First-principles data

According to PET-MAD-S 1.6 (machine-learned potential), Ti₃MoSi₃Ge in Pm has a lowest optical phonon at the zone centre (negative if imaginary) of 109.5 cm⁻¹.
At the GGA-PBE level, PbCdSSe in P6₃mc (-0.75% uniaxial deformation along [0001]) shows a lowest optical phonon at the zone centre (negative if imaginary) of 11.29 cm⁻¹.
According to GGA-PBEsol, ordered Sc₀.₇₅In₀.₂₅N in Cmmm (-1.2% (001) biaxial strain) has a lowest optical phonon at the zone centre (negative if imaginary) of 140.1 cm⁻¹.
At the PET-OMat-S (machine-learned potential) level, Ta2NbMoP4 in P3m1 shows a lowest optical phonon at the zone centre (negative if imaginary) of 106.7 cm⁻¹.
According to GGA-PBE, rhombohedral lanthanum gallium oxide (under biaxial strain of +2.4% in the (0001) plane, other dimensions fixed) has a lowest optical phonon at the zone centre (negative if imaginary) of 39.87 cm⁻¹.
At the GGA-PBE level, Ba₂SrZr₃O₉ in P4/mmm shows a lowest optical phonon at the zone centre (negative if imaginary) of -42.83 cm⁻¹.
At the PBE+D3(BJ) level, WSeTe in P6₃mc (+1.5% (0001) biaxial strain) shows a lowest optical phonon at the zone centre (negative if imaginary) of 26.66 cm⁻¹.
At the PET-OMAD-S (machine-learned potential) level, KZn4As3 in P4/mmm shows a lowest optical phonon at the zone centre (negative if imaginary) of 35.73 cm⁻¹.
According to GGA-PBEsol, MoAg in R3̄m has a lowest optical phonon at the zone centre (negative if imaginary) of 95.88 cm⁻¹.
At the GGA-PBEsol level, InGaN2 in R3m shows a lowest optical phonon at the zone centre (negative if imaginary) of 102.7 cm⁻¹.
At the GGA-PBEsol level, CuAu-I ordered InGaAs2 in P-4m2 shows a lowest optical phonon at the zone centre (negative if imaginary) of 57.86 cm⁻¹.
According to GGA-PBE, cobalt monoboride in Cmcm (+2.4% axial strain along [100] at fixed cross-section) has a lowest optical phonon at the zone centre (negative if imaginary) of 170.7 cm⁻¹.
At the GGA-PBE level, ZnCu₂ in I4/mmm (-1% (001) biaxial strain) shows a lowest optical phonon at the zone centre (negative if imaginary) of 173.2 cm⁻¹.
At the GGA-PBEsol level, cristobalite-type boron orthophosphate in I4̄ (+1.5% (001) biaxial strain) shows a lowest optical phonon at the zone centre (negative if imaginary) of 216.9 cm⁻¹.
According to GGA-PBEsol, C11b tungsten silicide (-1% (001) biaxial strain) has a lowest optical phonon at the zone centre (negative if imaginary) of 273.7 cm⁻¹.
According to GGA-PBEsol, Li₄NCl in R3̄m (under biaxial strain of -3% in the (0001) plane, other dimensions fixed) has a lowest optical phonon at the zone centre (negative if imaginary) of 149.3 cm⁻¹ and a mean electronic relative permittivity of 4.161.